Simulation summary

Q: What does HSE06 give for the Ga_{In} defect (next to 12 In) in In7Y (space group Fm-3m, #225) (1 of 28 replaced)?
A: The density of states N(E) averaged over approximately E_F ± 0.4 eV is 0.417 states/eV per atom.

Q: What does PBEsol give for the Ir_{Ti} defect in NiAs-type TiSe (space group P63/mmc, #194) (1 of 18 replaced)?
A: The density of states N(E) averaged over approximately E_F ± 0.4 eV is 0.684 states/eV per atom.

Task: estimate the HSE12s result for the Zr_{Ta} defect in AgTaHf (space group P4/nmm, #129) (1 of 8 replaced).
Answer: density of states N(E) averaged over approximately E_F ± 0.4 eV 0.698 states/eV per atom

Q: What does LDA give for the Hg_{Zn} defect in Sn2Zn (space group Fm-3m, #225) (1 of 8 replaced) (remark: doubtful)?
A: The density of states N(E) averaged over approximately E_F ± 0.4 eV is 0.334 states/eV per atom.